DFT results

compound & space group & system & functional & remark & initial-state As 3d binding-energy shift from the perfect crystal (mean over 2 atoms 2.9 Å from the defect's centre) [eV] & initial-state As 3d binding-energy shift from the perfect crystal (one atom 3.4 Å from the defect's centre) [eV] & initial-state As 3d binding-energy shift from the perfect crystal (mean over 2 atoms 3.7 Å from the defect's centre) [eV] & initial-state As 3d binding-energy shift from the perfect crystal (mean over 2 atoms 3.9 Å from the defect's centre) [eV] & initial-state As 3d binding-energy shift from the perfect crystal (one atom 4.4 Å from the defect's centre) [eV] & initial-state As 3d binding-energy shift from the perfect crystal (one atom 4.6 Å from the defect's centre) [eV] \\
\hline
zinc-blende GaAs & F-43m & B on Ga's site next to O on As's site, charge -1 & r2SCAN & such values missed their lab check; one k-point can split like atoms by about 0.3 eV & -0.12 & -0.76 & -0.21 & -0.16 & -0.04 & -0.19 \\